Formula  Space group  Method  ΔH_f [eV atom⁻¹]  experimental value
Zn3Cu  I4/mmm  hybrid DFT (HSE06)  0.0  Zn3Cu (phase not stated): formation enthalpy = -33.5 kJ/mol (298 K)